1. C4 Cl2 O4 Os1 (C2/c, No. 15): r²SCAN+rVV10 nearest neighbours (C–O) 1.13 Å, nearest neighbours (Os–C) 1.90 Å, nearest neighbours (Os–Cl) 2.44 Å